Ru(0001) (clean surface), reaction RuCpEt(CO)2 → Ru(C5H5)Et(CO)* + CO* (RuCpEt(CO)2 = dicarbonyl(cyclopentadienyl)(ethyl)ruthenium) at a full inhibitor layer of (dimethylamino)trimethylsilane (bound by SiMe3(NMe2) → SiC5H14N* + ½ H2; 1.9 per nm²), 1.57 nm² supercell
functional: r2SCAN+rVV10
remark: not checked against measurements; the inhibitors move aside, over an unknown barrier; the top may be a constrained point on the way into the layer
transition-state energy referenced to the reactants at infinite separation: -0.13 eV
inhibitor-induced shift in transition-state energy (inhibited minus uninhibited surface, each at its best site): 3.04 eV

amorphous Ta2O5 with 4.7 OH per nm², reaction O-H* + MoO2Cl2 → O-MoO2Cl* + HCl at a full inhibitor layer of trimethoxy(propyl)silane (bound by Si(nPr)(OMe)3 + H* → SiC5H13O2* + CH4O; 1.6 per nm²), less one molecule per cell,, 1.27 nm² cell
functional: r2SCAN+rVV10
remark: not checked against measurements; an unconfirmed saddle; one patch of a glass that a learned potential made; the slab has a lower form
transition-state energy referenced to the reactants at infinite separation: -0.57 eV
activation energy from the adsorbed state: 0.60 eV
inhibitor-induced shift in transition-state energy (inhibited minus uninhibited surface, each at its best site): 0.68 eV

a-HfSiO4, reaction Hf-O + H2 → Hf-H + H-O of one molecule with one Hf-O bond, for one 2.1 Å Hf–O bond chosen for its low-energy transition state, attacked Hf coordinated by 5 O, leaving O by 3 Hf, Hf–O–Hf angles 97° and 108° to that bond
functional: r2SCAN on r2SCAN+rVV10 geometries
remark: barely checked against measurements; a learned potential made the glass; probably about 0.2 eV too low, to judge by coupled cluster on molecules; the search is unsure in glasses with a metal; the attacked bond doesn't fully break
E(TS) − E(free molecule) − E(empty glass): 1.06 eV
Ea (from the molecule's lowest state next to the bond): 1.01 eV

a-HfO2 slab with 6.7 surface OH per nm², reaction O-H* + Hf(MeCp)2Me(OMe) → O-Hf(MeCp)2(OMe)* + CH4 (Hf(MeCp)2Me(OMe) = methoxo(methyl)bis(methylcyclopentadienyl)hafnium) at a full inhibitor layer of bis(dimethylamino)dimethylsilane (bound by SiMe2(NMe2)2 + H* → SiC4H12N* + C2H7N; 1.7 per nm²), 1.19 nm² supercell
functional: ωB97M-V//r2SCAN+rVV10
remark: not checked against measurements; a surface atom is drawn up, over an unknown barrier; an unconfirmed saddle; one patch of a glass that a learned potential made
transition-state energy referenced to the reactants at infinite separation: 1.40 eV
activation energy from the adsorbed state: 2.25 eV
inhibitor-induced shift in transition-state energy (inhibited minus uninhibited surface, each at its best site): 1.89 eV

amorphous Si3N4 with surface densities of 4.3 NH2 and 4.3 NH per nm², reaction N-H* + HfCp(NMe2)3 → N-Hf(C5H5)(NMe2)2* + HNMe2 (HfCp(NMe2)3 = (cyclopentadienyl)tris(dimethylamido)hafnium) at a full inhibitor layer of CF3COOH (bound by CF3COOH + NH2* → C2O2F3* + NH3; 3.4 per nm²), 1.16 nm² supercell
functional: rev-vdW-DF2//r2SCAN+rVV10
remark: not checked against measurements; from a constrained structure, not a true saddle; its edge-sharing tetrahedra may be unusually reactive; one patch of a glass that a learned potential made; the slab has a lower form
transition-state energy referenced to the reactants at infinite separation: 2.20 eV
activation energy from the adsorbed state: 2.78 eV
inhibitor-induced shift in transition-state energy (inhibited minus uninhibited surface, each at its best site): 2.50 eV

hydrogenated amorphous silicon nitride (SiN:H) with 20% H (modelled as Si44N62H26), reaction Si-N + H2 → Si-H + H-N of one molecule with one Si-N bond, at one 1.88 Å bond picked for a low transition state, with the attacked Si bonded to 4 N, and the leaving N to 3 Si at angles of 119° and 129° to the bond
functional: rev-vdW-DF2 on r2SCAN+rVV10 geometries
remark: barely checked against measurements; the glass is a bond-switching model; probably about 0.2 eV too low, to judge by coupled cluster on molecules; counted from a lower form of the glass
E(TS) − E(free molecule) − E(empty glass): 1.42 eV

amorphous Al2O3 with 7.2 OH per nm², reaction O-H* + MoO2Cl2 → O-MoO2Cl* + HCl at a full inhibitor layer of trichloro(propyl)silane (bound by Si(nPr)Cl3 + H* → SiC3H7Cl2* + HCl; 2.7 per nm²), 1.11 nm² cell
functional: rev-vdW-DF2//r2SCAN+rVV10
remark: not checked against measurements; from a constrained structure, not a true saddle; one patch of a glass that a learned potential made; the slab has a lower form
transition-state energy referenced to the reactants at infinite separation: 0.50 eV
activation energy from the adsorbed state: 1.12 eV

methylated amorphous SiO2 (a model of SiOCH), with 2.8 Si-CH3 and 1.4 OH per nm², reaction Ru(tmm)(CO)3 → Ru(tmm)(CO)2* + CO (Ru(tmm)(CO)3 = tricarbonyl(trimethylenemethane)ruthenium) at a full inhibitor layer of (dimethylamino)dimethyl(octyl)silane (bound by SiMe2(nOct)(NMe2) + H* → SiC10H23* + C2H7N; 0.7 per nm²), 1.45 nm² cell
functional: optB88-vdW//r2SCAN+rVV10
remark: not checked against measurements; one patch of a glass that a learned potential made; the slab may have a lower form
transition-state energy referenced to the reactants at infinite separation: 1.23 eV
activation energy from the adsorbed state: 1.95 eV
inhibitor-induced shift in transition-state energy (inhibited minus uninhibited surface, each at its best site): 0.28 eV
energy of the adsorbed products relative to the separated reactants: 0.91 eV
ΔE_rxn (separated reactants → separated products): 1.22 eV

low-k organosilicate glass (SiCOH) with a 2:3 CH3:Si ratio (Si27C18O45H54 supercell), reaction Si-CH3 + HF → Si-F + CH4 of one molecule with one Si-CH3 bond, at a typical Si–C linkage of 1.84 Å, target Si bonded to 3 O and 1 C, leaving C to 3 H and 1 Si, with Si–C–X angles of 110°, 111° and 111°
functional: PBE0-D3(BJ) on r2SCAN+rVV10 geometries
remark: barely checked against measurements; the glass is a bond-switching model; probably about 0.2 eV too low, to judge by coupled cluster on molecules
E(TS) − E(free molecule) − E(empty glass): 1.62 eV
Ea (from the molecule's lowest state next to the bond): 2.00 eV

W(110) (clean surface), reaction MoCl5 → MoCl4* + Cl* at a full inhibitor layer of methanethiol (bound by MeSH → CH3S* + ½ H2; 8.1 per nm²), less one molecule per cell,, 1.48 nm² supercell
functional: optB88-vdW//r2SCAN+rVV10
remark: not checked against measurements; the reference layer relaxed to a lower form
transition-state energy referenced to the reactants at infinite separation: -0.91 eV
inhibitor-induced shift in transition-state energy (inhibited minus uninhibited surface, each at its best site): 5.08 eV

Mo(110) (clean surface), reaction HfCl4 → HfCl3* + Cl* at a full inhibitor layer of acetylacetone (enol) (bound by Hacac → C5H7O2* + ½ H2; 3.3 per nm²), less one molecule per cell,, 1.54 nm² supercell
functional: optB88-vdW//r2SCAN+rVV10
remark: not checked against measurements
transition-state energy referenced to the reactants at infinite separation: -1.20 eV
activation energy from the adsorbed state: 0.22 eV
inhibitor-induced shift in transition-state energy (inhibited minus uninhibited surface, each at its best site): 1.56 eV
energy of the adsorbed products relative to the separated reactants: -1.41 eV

Cl-covered Si(001)-2×1, reaction SiH2(g) + Cl* → SiH2Cl* (insertion in a surface bond) at a surface Ge atom next to Si, 2.36 nm² cell
functional: rev-vdW-DF2//r2SCAN+rVV10
remark: not checked against measurements; a higher saddle may lie on the way; a lower path may exist; a structure isn't fully relaxed
apparent barrier referenced to separated reactants: -0.75 eV

hydroxylated m-ZrO2(-111) with 4.5 bridging OH/nm², reaction MoCl5 → MoCl4* + Cl* at a full inhibitor layer of acetic acid (bound by AcOH + OH* → C2H3O2* + H2O; 4.5 per nm²), less one molecule per cell,, 1.33 nm² supercell
functional: r2SCAN+rVV10
remark: not checked against measurements; a higher saddle may lie on the way; an unconfirmed saddle
transition-state energy referenced to the reactants at infinite separation: -0.34 eV
activation energy from the adsorbed state: 0.65 eV
inhibitor-induced shift in transition-state energy (inhibited minus uninhibited surface, each at its best site): 2.60 eV

bare TiN(100), reaction RuO4 → RuO3* + O* at a full inhibitor layer of butylphosphonic acid (bound by BuPO3H2 → PC4H10O3* + ½ H2; 5.6 per nm²), less one molecule per cell,, 1.78 nm² cell
functional: optB88-vdW//r2SCAN+rVV10
remark: not checked against measurements; a surface atom is drawn up, over an unknown barrier; from a constrained structure, not a true saddle; its electronic state is in doubt
transition-state energy referenced to the reactants at infinite separation: -2.58 eV
inhibitor-induced shift in transition-state energy (inhibited minus uninhibited surface, each at its best site): 3.49 eV

OSG (SiCOH) with one methyl group per three Si atoms (modeled as Si30C10O55H30), reaction Si-CH3 + HF → Si-F + CH4 of one molecule with one Si-CH3 bond, scission of one 1.83 Å bond chosen for its low-energy product, with 3 O and 1 C around the attacked silicon and 3 H and 1 Si around the leaving carbon, whose other bonds lie 110°, 111° and 112° from it
functional: r2SCAN on r2SCAN+rVV10 geometries
remark: barely checked against measurements; the glass is a bond-switching model; probably about 0.2 eV too low, to judge by coupled cluster on molecules
E(TS) − E(free molecule) − E(empty glass): 1.37 eV
Ea (from the molecule's lowest state next to the bond): 1.36 eV

Cu(111) (clean surface), reaction [C5H9O2]* + Hf(NMe2)4 → NMe2* + [C5H9O2]Hf(NMe2)3* (Hf(NMe2)4 = tetrakis(dimethylamido)hafnium) at a full inhibitor layer of pivalic acid (bound by tBuCOOH → C5H9O2* + ½ H2; 3.4 per nm²), 1.48 nm² supercell
functional: rev-vdW-DF2//r2SCAN+rVV10
remark: not checked against measurements; from a constrained structure, not a true saddle
transition-state energy referenced to the reactants at infinite separation: 1.88 eV
activation energy from the adsorbed state: 2.40 eV

wurtzite CoO(0001) with 5.7 bridging OH per nm² (a model of cobalt's native oxide), reaction O-H* + Ru(tmm)(CO)3 → O-Ru(CO)3(tmm·H)* (Ru(tmm)(CO)3 = tricarbonyl(trimethylenemethane)ruthenium) at a full inhibitor layer of acetylacetone (enol) (bound by Hacac + OH* → C5H7O2* + H2O; 2.8 per nm²), 1.40 nm² cell
functional: HSE06-D3(BJ)//r2SCAN+rVV10
remark: not checked against measurements; from a constrained structure, not a true saddle; other bonds change too
transition-state energy referenced to the reactants at infinite separation: 1.98 eV
activation energy from the adsorbed state: 2.51 eV
inhibitor-induced shift in transition-state energy (inhibited minus uninhibited surface, each at its best site): 1.61 eV

bare NiSi(010) slab cut from the Pnma cell with b as its shortest edge, reaction [C5H14NSi]* + HfCl4 → Cl* + [C5H14NSi]HfCl3* at a full inhibitor layer of (dimethylamino)trimethylsilane (bound by SiMe3(NMe2) → SiC5H14N* + ½ H2; 0.9 per nm²), 1.13 nm² supercell
functional: rev-vdW-DF2//r2SCAN+rVV10
remark: not checked against measurements; the slab has a lower form
transition-state energy referenced to the reactants at infinite separation: 0.89 eV
activation energy from the adsorbed state: 2.29 eV
energy of the adsorbed products relative to the separated reactants: 0.35 eV

amorphous MoO3 with 4.1 × 10¹⁴ OH/cm² (model of Mo native oxide), reaction O-[C6H11]* + MoO2Cl2 → O-MoO2Cl* + [C6H11]Cl at a full inhibitor layer of 3-hexyne (bound by hexyne + H* → C6H11*; 2.7 per nm²), less one molecule per cell,, 1.46 nm² supercell
functional: r2SCAN+rVV10
remark: not checked against measurements; an unconfirmed saddle; one patch of a glass that a learned potential made
transition-state energy referenced to the reactants at infinite separation: 1.29 eV
activation energy from the adsorbed state: 2.01 eV

a-TiO2 slab with 4.1 surface OH per nm², reaction O-H* + MoO2Cl2 → O-MoO2Cl* + HCl at a full inhibitor layer of 3-hexyne (bound by hexyne + H* → C6H11*; 2.7 per nm²), less one molecule per cell,, 1.46 nm² supercell
functional: optB88-vdW//r2SCAN+rVV10
remark: not checked against measurements; an unconfirmed saddle; one patch of a glass that a learned potential made
transition-state energy referenced to the reactants at infinite separation: -0.90 eV
activation energy from the adsorbed state: 0.09 eV
inhibitor-induced shift in transition-state energy (inhibited minus uninhibited surface, each at its best site): -0.12 eV

Pt(111) (clean surface), reaction HfCl4 → HfCl3* + Cl* at a full inhibitor layer of acetylacetone (enol) (bound by Hacac → C5H7O2* + ½ H2; 2.4 per nm²), less one molecule per cell,, 1.67 nm² supercell
functional: optB88-vdW//r2SCAN+rVV10
remark: not checked against measurements; from a constrained structure, not a true saddle
transition-state energy referenced to the reactants at infinite separation: -1.49 eV
activation energy from the adsorbed state: 0.28 eV
inhibitor-induced shift in transition-state energy (inhibited minus uninhibited surface, each at its best site): -0.27 eV

clean (001) surface of C54-TiSi2, reaction MoCl5 → MoCl4* + Cl* at a full inhibitor layer of (dimethylamino)trimethylsilane (bound by SiMe3(NMe2) → SiC3H9* + C2H6N*; 1.3 per nm²), 1.57 nm² supercell
functional: r2SCAN+rVV10
remark: not checked against measurements; from a constrained structure, not a true saddle; the slab has a lower form
transition-state energy referenced to the reactants at infinite separation: -5.34 eV
activation energy from the adsorbed state: 1.48 eV
inhibitor-induced shift in transition-state energy (inhibited minus uninhibited surface, each at its best site): 1.91 eV

amorphous WO3 with 4.1 OH per nm² (a model of tungsten's native oxide), reaction O-H* + Mo(C6H6)2 → O-Mo(C6H6)(C6H6·H)*, 1.46 nm² cell
functional: r2SCAN+rVV10
remark: this method missed its lab check on barriers; a lower path may exist; a spin crossing wasn't calculated; a structure isn't fully relaxed; one patch of a glass that a learned potential made; the path was followed in a higher electronic state
transition-state energy referenced to the reactants at infinite separation: -0.25 eV

silicon-rich amorphous SiN:H containing 13 at.% hydrogen (modeled as Si52N56H16), reaction Si-Si + H2O → Si-OH + H-Si of one molecule with one Si-Si bond, at one 2.37 Å bond picked for a low product, with the attacked Si bonded to 3 N and 1 Si, and the leaving Si to 3 N and 1 Si at angles of 98°, 98° and 117° to the bond
functional: r2SCAN on r2SCAN+rVV10 geometries
remark: barely checked against measurements; the glass is a bond-switching model; probably about 0.2 eV too low, to judge by coupled cluster on molecules
E(TS) − E(free molecule) − E(empty glass): 2.52 eV
Ea (from the molecule's lowest state next to the bond): 1.85 eV